LiSb (P4/mmm), neutral Sb interstitial, 32-atom host supercell by DFT (r2SCAN) -> largest displacement of a host atom 0.963 Å
beryllium bromide (BeBr2) (Ibam), neutral Xe interstitial, 30-atom host supercell by r²SCAN+D3(BJ) -> largest displacement of a host atom 1.727 Å